compound & space group & theory & result \\
\hline
CN$_{2}$Nb$_{2}$Ti & Amm2 & PBEsol & N(E) within ~0.2 eV of E$_{F}$ 0.682 states/eV per atom; VRH shear modulus G 168.6 GPa; polycrystalline Young's modulus (Hill) 424.4 GPa; polarization-averaged intraband plasma energy 4.009 eV; (ρλ)_avg over directions 10.24 10⁻¹⁶ Ω m²; Poisson's ratio (Voigt–Reuss–Hill average) 0.259 \\
Rh$_{3}$Ti$_{2}$W & P4/mmm & r²SCAN & N(E) within ~0.2 eV of E$_{F}$ 0.838 states/eV per atom; polarization-averaged intraband plasma energy 5.921 eV; intraband plasma frequency ω$_{p}$ (E ∥ ab) 5.837 eV; c-axis unscreened plasma energy 6.085 eV; (ρλ)_avg over directions 7.461 10⁻¹⁶ Ω m²; in-plane ρλ product 7.310 10⁻¹⁶ Ω m² \\
NaRhGa & P4/nmm & HSE06 & N(E) within ~0.2 eV of E$_{F}$ 0.197 states/eV per atom; VRH shear modulus G 16.72 GPa; polycrystalline Young's modulus (Hill) 42.95 GPa; elastic stiffness constant C$_{11}$ 101.3 GPa; elastic stiffness constant C$_{12}$ 23.68 GPa; elastic stiffness constant C$_{13}$ 13.27 GPa \\
PSrY$_{2}$ & R$\bar{3}$m & HSE06 & N(E) within ~0.2 eV of E$_{F}$ 0.844 states/eV per atom; mean Fermi speed 2.906 10⁵ m/s \\